Calculated properties

PBEsol on HSE06 bands + SOC predicts that InAl2N3 [Imm2] ((010) biaxial strain, ε = +0.5%) has a 300 K electron mobility averaged over x, y and z of 682.2 cm² V⁻¹ s⁻¹, an electron mobility μn (avg. in strained plane, T = 300 K) of 697.5 cm² V⁻¹ s⁻¹, an out-of-plane electron mobility at 300 K under in-plane strain of 651.9 cm² V⁻¹ s⁻¹, a μp at 300 K (isotropic average) of 24.95 cm² V⁻¹ s⁻¹, an in-plane averaged hole mobility μh (strained plane, T = 300 K) of 34.49 cm² V⁻¹ s⁻¹ and an out-of-plane hole mobility at 300 K (normal to the strain plane) of 5.870 cm² V⁻¹ s⁻¹.